First-principles data

β-CO2Rb, neutral interstitial He atom, 32-atom supercell, referenced to the pure elements by DFT-r2SCAN → ΔEf 0.5 eV
AlBN2 [P-4m2], neutral B vacancy, 32-atom cell, from the pure elements by DFT-r2SCAN (remark: doubtful: the cell, or its vacuum, may be too small for this result) → ΔEf 6.7 eV
Ge2SSe7Sn2 [P3m1], neutral Sn self-interstitial, 36-atom supercell, referenced to the pure elements by r²SCAN+D3(BJ) → ΔEf 0.5 eV
Ag2Se3Sn [Cm], neutral Se self-interstitial, 36-atom supercell, referenced to the pure elements by DFT-HSE06 → ΔEf 0.9 eV
NiRhF6 [P312], neutral F vacancy, 24-atom cell, from the pure elements by DFT-r2SCAN → ΔEf 3.3 eV
Cu7Ni2 [P-31m], neutral vacant Cu site (next to 10 Cu and 2 Ni), Ni-rich limit, 27-atom supercell by SevenNet-l3i5 (machine-learned potential) → ΔEf 1.0 eV
AsS3Sc4 [I4/mmm], neutral vacant Sc site (next to 1 As and 5 S), 32-atom supercell, referenced to the pure elements by DFT-HSE06 (remark: doubtful: it includes the strain energy of another functional's geometry) → ΔEf 1.1 eV
InLaOY2 [P4/mmm], neutral O self-interstitial, 30-atom supercell, referenced to the pure elements by DFT-r2SCAN → ΔEf -4.6 eV
AgCu4Ge3La2 [P-4m2], neutral vacant La site, 30-atom supercell, referenced to the pure elements by DFT-PBEsol (remark: doubtful) → ΔEf 4.4 eV
IrLa6Te2 [P31m], neutral La self-interstitial, 27-atom supercell, referenced to the pure elements by DFT-r2SCAN → ΔEf 2.2 eV
6R-CaSi2 [R-3m], neutral H interstitial, 24-atom cell, Si-rich by DFT-r2SCAN → ΔEf 0.3 eV
Al5Co6Ga [Cmmm], neutral Ga-on-Al antisite defect (site 3 of 3), 36-atom supercell, referenced to the pure elements by SevenNet-0 (machine-learned potential) → ΔEf 0.7 eV
CHf3N2 [P4/mmm], neutral vacant N site (site 1 of 3), 48-atom supercell, referenced to the pure elements by SG4 (remark: doubtful: it includes the strain energy of another functional's geometry) → ΔEf 3.7 eV
AsLa2Pd [Cmcm], neutral Pd-on-As antisite defect, 32-atom supercell, referenced to the pure elements by DFT-r2SCAN → ΔEf 2.6 eV
Ti2Si3C5 [Imm2], neutral C vacancy (next to 4 Si), 50-atom cell, from the pure elements by PET-MAD-S 1.6 (machine-learned potential) → ΔEf 2.6 eV
Al3MgRh4 [P4/mmm], neutral Rh-on-Al antisite defect (site 2 of 3), 32-atom supercell, referenced to the pure elements by DFT-HSE06 (remark: doubtful: it includes the strain energy of another functional's geometry) → ΔEf 3.8 eV